DFT results

O adatom on Mo(321) already carrying 9.0 CO species/nm², periodic surface cell of 1.11 square nanometres by r2SCAN+rVV10//rev-vdW-DF2 (remark: the same calculation in rev-vdW-DF2 missed its lab check on clean surfaces; the layer rearranges into a higher form than its reference, and a lower one may exist; the layer has a lower arrangement that the search missed; the search may have missed a lower arrangement of the layer) => formation energy relative to H$_{2}$O(g) and H$_{2}$(g) -1.35 eV
Ti(CH$_{3}$)Cl on the Si/Ti-terminated C54 TiSi$_{2}$(131) surface (a < b < c setting) by r2SCAN+rVV10//rev-vdW-DF2 (remark: the same calculation in rev-vdW-DF2 missed its lab check) => ΔE$_{f}$ [Ti(s), CH$_{4}$(g), HCl(g), H$_{2}$(g) reference] -3.31 eV
oxygen vacancy near the interface of (110)-oriented In$_{0.5}$Ga$_{0.5}$As with Al$_{2}$O$_{3}$, 3.3 Å into the amorphous Al2O3 from interface 2, the lower (110) face of In0.5Ga0.5As against Al2O3, at a site bonded to 3 Al, Fermi level at the VBM of In0.5Ga0.5As, against O2 molecules by HSE06 (remark: one site in one model; not checked against measurements) => formation energy, charge state 0 6.34 eV
one F atom replacing one O atom in amorphous Ga-Zn oxide (Ga:Zn atomic ratio 1:2), 4-site mean, cations around the defect anion: 1 Ga and 1 Zn, E$_{C}$ − E$_{F}$ = 0, ref. ½F$_{2}$ and ½O$_{2}$ by HSE06 (remark: a learned potential made the glass; not checked against measurements) => formation energy of the defect in the +1 charge state -0.26 eV
F_i in a-In-Ga-O (In:Ga = 2:1), mean over 4 sites with 1 In + 1 Ga around the defect's anion, Fermi level at the conduction band minimum, against ½F2 by HSE06 (remark: a learned potential made the glass; not checked against measurements) => formation energy of the defect in the -1 charge state -2.72 eV
cyclo-C(CC)CCHCHCH adsorption structure on RuAl(110) with Al/Ru surface termination by optB88-vdW//rev-vdW-DF2 (remark: the same calculation in rev-vdW-DF2 missed its lab check) => formation energy relative to CH$_{4}$(g) and H$_{2}$(g) 8.18 eV
interstitial F in amorphous In-Zn oxide (In:Zn = 2:1), at a site where it rests at charge -1 as a fluoride ion, with F bonded to Zn at 1.91 Å, Zn at 2.22 Å, In at 2.37 Å, Fermi level at the conduction band minimum, against ½F2 by DD-PBE0 (remark: a learned potential made the glass; not checked against measurements; one site in one model; includes a lasting rearrangement of the glass) => formation energy of the defect in the -1 charge state -3.25 eV
CH$_{3}$CHOH adsorbed on the Ru(0001) surface precovered with 2.9 × 10^14 CH$_{2}$CHCH$_{2}$/cm², periodic surface cell of 1.02 square nanometres by RPBE//rev-vdW-DF2 (remark: the same calculation in rev-vdW-DF2 missed its lab check on clean surfaces) => formation energy referenced to gas-phase CH$_{4}$, H$_{2}$O and H$_{2}$ 2.97 eV, change in adsorption energy relative to the clean surface (positive = weaker binding) 0.50 eV